DFT results

* CrC2 (P6222): DFT-PBEsol average DOS within approximately ±0.2 eV of the Fermi level 0.506 states/eV per atom